DFT (r2SCAN) predicts that CuCoNiF6 (space group P42nm, tetragonal) has a maximum local spin moment of 2.770 μ_B.

DFT-PBE gives Hg3BN3 (space group P4/mmm, tetragonal) (remark: doubtful: it includes the strain energy of another functional's geometry) a formation energy of 0.8 eV/atom.

DFT-PBE gives YIn3N4 (space group Cmmm, orthorhombic) (biaxial ε∥ = +0.75%, (100) plane) a theoretical VBM–CBM gap of 0.0 eV.

DFT-PBEsol gives MnAg3 (space group Cmmm) (remark: not the ground state) a formation energy of 0.2 eV/atom.

DFT (LDA) predicts that EuZnSiSe4 (space group Ama2, orthorhombic) (biaxial ε∥ = +1%, (010) plane) has a longest Si bond length in the first coordination shell of 2.313 Å and a strain perpendicular to the (010) plane of -0.516 %.

PBE+D3(BJ) predicts that ordered MoS0.25Se1.75 (space group P3m1, trigonal) (biaxial ε∥ = -1%, (0001) plane) has an a of 3.228 Å, a lattice parameter c of 25.39 Å, a mass density of 7.018 g/cm³, a mean NN distance of 2.501 Å, a smallest first-neighbour distance of molybdenum of 2.408 Å and a longest Mo bond length in the first coordination shell of 2.527 Å.

DFT-PBEsol predicts that dhcp Co (space group P63/mmc) has an average DOS within approximately ±0.2 eV of the Fermi level of 0.894 states/eV per atom, a mean Fermi speed of 3.321 10⁵ m/s, a spin polarisation of the electronic states near the Fermi level of -63.58 % and a maximum local spin moment of 1.659 μ_B. In experiments on Co (phase not stated), the ordered moment is 1.71 μB (for Co, spin moment, 3d plus 4s, neutron diffraction).

DFT-PBE gives TiTaNb2N4 (space group P4/mmm, tetragonal) (under 1.5 GPa pressure) a theoretical VBM–CBM gap of 0.0 eV.

DFT-PBEsol predicts that orthorhombic MgGeN2 (space group Pna21) (+3% uniaxial strain along [010]) has a V/N of 12 Å3/atom.

DFT-PBEsol predicts that InAuO (space group P-42m, tetragonal) (under 4 GPa pressure) has an average DOS within approximately ±0.4 eV of the Fermi level of 0.215 states/eV per atom.

MACE-MPA-0+D3(BJ) (machine-learned potential) gives ordered Sn0.125Si0.875C (space group P3m1, trigonal) a lowest optical-branch frequency at the BZ center (negative for an imaginary mode) of 73.75 cm-1.

PBEsol+D3 predicts that PbSnI6 (space group R3, rhombohedral) (under uniaxial strain of -0.8% in the [11-20] direction) has a theoretical Eg (direct) of 0.739 eV.